First-principles data

Crystal; Symmetry; Case; Theory; Remark; Result
S5 Se1 Sn3; P31m; -; SevenNet-l3i5+D3(BJ) (machine-learned potential); -; enthalpy of formation -0.51 eV atom⁻¹
Ga3AlN4 (gallium aluminum nitride); R3m; (11-20) slab, 4.7-Å-thick slab; PBEsol; -; E_vac − E_CBM 4.18 eV
Ba2ZnReO6; Fm-3m; neutral O vacancy, 40-atom cell; r²SCAN; doubtful; maximum atom-resolved spin moment 1.125 μB
C1 Hf2 N3 Nb2; P2/m; (110) slab, 10.7-Å-thick slab; r²SCAN; -; vacuum work function 3.74 eV
Bi2 O12 S3; C2/c; -; N12-SX; -; "calculated max. energy gap near EF 6.311 eV; calculated energy separation between the highest filled and lowest empty states 6.311 eV"
MgCd3S3Se; Pmmm; -; PBEsol; -; enthalpy of formation -0.72 eV atom⁻¹
vacancy-ordered double perovskite Rb2ZrCl6; Fm-3m; neutral Zr vacancy, 36-atom cell; HSE06; -; "calculated max. energy gap near EF 2.541 eV; net magnetic moment of the simulation cell (spin only) 4 μB; maximum atom-resolved spin moment 0.623 μB"
BaIrRhP2 (barium iridium rhodium phosphide); I-4m2; (100) slab, 3.9-Å-thick slab; r²SCAN; doubtful: the cells may differ in a second way, such as a distortion that only some of them made, so their differences needn't come from the stated change; vacuum work function 4.38 eV